Simulation summary

| crystal | space group | case | method | result |
|---|---|---|---|---|
| Ba2Nb2O7 | Cmcm, no. 63 | - | r²SCAN | volume 14.7 Å³ per atom |
| Rb2B12H12 | Fm-3 | - | r²SCAN | magnetic moment 0.00 μB per atom |
| Ba(OH)Br | Pnma | - | r²SCAN | magnetic moment 0.00 μB per atom |
| CsLu2Cu3Se5 | Cmcm, no. 63 | element: Cu | r2SCAN+rVV10 | field gradient Vzz at Cu -6.11 10²¹ V/m²; asymmetry η of the gradient at Cu 0.36; quadrupole coupling of ⁶³Cu 32.5 MHz; quadrupole resonance frequency of ⁶³Cu 16.61 MHz |